Calculated properties

Calculations on a pair made of a substitutional fluorine impurity at the carbon site and a substitutional vanadium impurity at the silicon site in 4H-SiC (4H polytype, charge +1, spin 3/2, on the hexagonal site of C and the quasi-cubic site of Si, about C1 symmetry, nucleus: F with 2 Si at 1.91 Å and 1 V at 2.05 Å, part of the defect, 2.05 Å from the atom with the most spin) with PBEsol on HSE06 geometries (remark: this charge is never the stable one; a state with opposed spins is lower; the ground state is unsure) yield a net spin on the atom (in its Voronoi cell) of 0.148 electrons.
Calculations on the reaction Co(CO)3(NO)* → Co(CO)3* + NO* on Al/Co-terminated CoAl(110) precovered with 4.4 CO per nm² (0.91 nm² cell) with RPBE//rev-vdW-DF2 (remark: the saddle has no imaginary mode on a rigid slab) yield an activation barrier from the adsorbed reactant of 0.43 eV and an energy of the transition state relative to the gas-phase reactant of -0.10 eV.
With PBE0-D3(BJ)/SMD//B3LYP-D4, we obtain for OH⁻ attack on Si(OH)3-F in water leading to Si–F cleavage (2 additional explicit water molecules, 1 M etchant, associative mechanism) (remark: this method missed its lab check) a Gibbs energy barrier at 25 °C (largest rise from the reactants or any minimum reached first) of 51.6 kJ/mol and a log10 of the Eyring rate per bond in s⁻¹ (25 °C, 1 mol/L of etchant) of 3.8.
With BEEF-vdW on rescaled rev-vdW-DF2 geometries, we obtain for Si at a subsurface interstitial site of Al-terminated Al3Ti(110) (1.4 silicon atoms per nm², in the most stable of the sites lying up to 2.15 Å under the surface) (remark: the same calculation in rev-vdW-DF2 missed its lab check on pure metals; metastable, as a structure with a displaced host atom lies over 1 eV lower) an absorption energy (Si taken from solid Si, negative if exothermic) of 1.45 eV.
Calculations on sodium diffusing by the vacancy mechanism in hexagonal MoC [P-6m2] (substitutional on the Mo site, paired with V_Mo) with PBEsol on r²SCAN geometries (remark: not checked against measurements; activation energies built on it missed their lab check) yield a migration barrier (within the (001) plane) of 3.80 eV, a upper bound on the migration barrier (in all three dimensions) of 4.23 eV and a top of the highest hop in which the guest moves (above the lowest guest-vacancy pair) of 1.66 eV.
With DFT-r2SCAN, we obtain for an O atom (bonded to 3 Ga; 2.66 Å from the defect) at interstitial H (charge -1; as H on metal; nearest metals Ga at 1.6 Å, Ga at 2.3 Å, Ga at 2.4 Å, Ga at 2.9 Å and In at 3.2 Å) in amorphous ternary oxide containing indium and gallium in a mole ratio of 1 to 5 (remark: not checked against measurements; a learned potential made the glass; usually not the lowest form at this charge; without the cell's charged background, about 0.2 eV higher per unit of positive charge; with the core hole its sign may differ) an initial-state O 1s binding-energy shift (relative to its element's mean in the defect-free film) of 0.37 eV and an initial-state O 1s binding-energy shift (relative to the same atom without the defect) of 0.39 eV.
Calculations on an oxygen-vacancy complex (O_C–V_C) in cubic diamond (C) (total magnetic moment 1 μB for q = +1 and 2 μB for q = 0) with DFT-HSE06 (remark: may be a broken-symmetry spin state; such values missed their lab check) yield a relaxation energy (charge +1, from the geometry of charge 0) of 0.11 eV, a Huang Rhys factor (charge +1, from the geometry of charge 0) of 1.3, an effective phonon energy (charge +1, along the +1/0 configuration coordinate) of 86 meV, a relaxation energy (charge 0, from the geometry of charge +1) of 0.10 eV, a Huang Rhys factor (charge 0, from the geometry of charge +1) of 1.2 and an effective phonon energy (charge 0, along the +1/0 configuration coordinate) of 82 meV.
Calculations on polar orthorhombic HfO2 (space group Pca2_1) with 3.12% of the cations replaced by Mg and 6.25% by Nb (stress-free, one SQS (Hf29Nb2MgO64), homogeneous switching, polar layers become spacers and spacers become polar) with DFT-r2SCAN (remark: not checked against measurements) yield an energy of the reversed state relative to the start, with the dopants left in place of -2.0 meV per formula unit and a spontaneous polarization (half the charge switched along c) of 51.9 μC/cm².
With a mean-field microkinetic model on rev-vdW-DF2 (worse than guessing on published processes), we obtain for thermal ALD of Ru on Ru(10-11) using Ru(DMPD)2 and HCOOH (doses: 10 Pa for 2 s then 100 Pa for 10 s, with 5 s purges, dmpd: 2,4-dimethylpentadienyl) (remark: this model missed its lab check; the model has no sink for the precursor's carbon, so any that stays limits growth; rests on which adsorbates are assumed to crowd each other; the precursor may go on decomposing, so the real window may end far lower; the film may be impure) a lowest temperature of the ALD window (scanned from 50 to 400 °C) of 325 °C.
With r²SCAN ΔSCF on r²SCAN+rVV10 geometries, we obtain for a Cl atom (bonded to 3 F, and to O of the surface) of intact adsorbed ClF3 on clean anatase TiO2(101) surface (θ = 0.86 nm⁻²) (remark: not checked against measurements; at best metastable, as a reacted form is lower) an initial-state part of the Cl 2p3/2 shift (relative to Cl bonded to 3 F in gaseous ClF3) of -0.41 eV.
With rev-vdW-DF2//r²SCAN+rVV10, we obtain for the etch step CH3Cl(g) → CH3 (on 1 S) + Cl (on 1 Zn) (CH3Cl breaking its C-Cl bond) on bare zinc-blende ZnS(110) (1.22 nm² slab cell) (remark: not checked against measurements) an activation barrier (from the adsorbed state) of 0.94 eV, a transition-state energy (relative to the separated reactants) of 0.45 eV, a reverse barrier of 0.96 eV and an overall barrier (largest rise from any state to a later one) of 0.94 eV.
Calculations on one Ar atom in a-Ga2O3 (deepest energy well in a single cell, centered 1.28 Å from the closest atom of the undisturbed matrix, with a closest contact of 2.69 Å between Ar and O) with r²SCAN+rVV10 (remark: not checked against measurements; a learned potential made the glass; bonds of the glass change) yield a solution energy (from the free gas, negative if bound) of 0.77 eV and a zero-point correction to the solution energy of 0.03 eV.
With PBE0-D3(BJ) on r²SCAN+rVV10 geometries, we obtain for the reaction Si-C + HCl → Si-Cl + H-C of one molecule with one Si-C bond in H-free a-SiO_xC_y with 9 at.% C (cell composition Si42C10O64) (at one 1.88 Å Si–C bond selected for a low transition-state energy, attacked Si coordinated by 2 O and 2 C, leaving C by 4 Si at 87°, 109° and 139° to that bond) (remark: not checked against measurements; the glass is a bond-switching model) an energy of the molecule beside the bond before it reacts (relative to the free gas and the empty glass) of -0.43 eV.
Calculations on Mo(PF3)6(ads) → Mo(PF3)5(ads) + PF3(ads) on N-covered Mo(110), initial N coverage 4.6 atoms nm⁻² (slab cell with a surface area of 1.75 nm²) with optB88-vdW//rev-vdW-DF2 (remark: the same calculation in rev-vdW-DF2 missed its lab check on clean surfaces' barriers; the layer rearranges into a higher form than its reference, and a lower one may exist; the search may have missed a lower arrangement of the layer; only an estimate, as no saddle converged) yield an activation barrier from the adsorbed reactant of 2.00 eV and an energy of the transition state relative to the gas-phase reactant of 1.19 eV.
Calculations on an O atom (of a hydroxyl; neighbours Ga at 2.00 Å (which has 5 O), In at 2.14 Å (6 O); H at 1.022 Å; 1.02 Å from the defect) at interstitial H (charge -1; as a hydroxyl; nearest metals In at 2.3 Å, Ga at 2.5 Å, Ga at 2.6 Å, Ga at 2.7 Å and Zn at 3.0 Å) in a-In–Ga–Zn–O with cation ratio In:Ga:Zn = 2:3:1 with r²SCAN ΔSCF (remark: a learned potential made the glass; metals trap two of the electrons, and in HSE06 such forms are almost never as stable as charge +1; includes a lasting rearrangement of the glass; without the cell's charged background, about 0.2 eV higher per unit of positive charge) yield a core-level O 1s binding-energy shift (relative to its element's mean in the defect-free film) of -0.06 eV.
Calculations on potassium at a substitutional site (K_Si) in Si-I (1×10²⁰ cm⁻³ neutral defects, each with 1 unpaired electron and potassium relaxed off-center) with PBEsol (partly with r²SCAN force constants) + T-matrix and Boltzmann transport (remark: the same calculation in r2SCAN missed its lab check; leaves out scattering by the defect's spin or reorientation; from a small supercell, whose images affect the defect strongly; rough, as an atom is too loosely held to be harmonic; rough, as it relaxed to another structure than r2SCAN's; that move may be an artifact of one k-point; sensitive to a small gap between the defect's levels) yield a lattice thermal conductivity at 300 K (free paths limited by boundaries to 20 nm) of 9.62 W/(m K), a lattice thermal conductivity at 300 K (free paths limited by boundaries to 100 nm) of 15.1 W/(m K) and a lattice thermal conductivity at 300 K (free paths limited by boundaries to 1000 nm) of 20.1 W/(m K).